Compound & Symmetry & measured & Functional & Result \\
\hline
α-KHF2 & I4/mcm & formation enthalpy -927.7 kJ/mol, or -2.404 eV/atom (298.15 K) & DFT-r2SCAN & enthalpy of formation -2.43 eV per atom \\
BaCuB2O5 & C2 & - & BLYP & computed bandgap 0.81 eV \\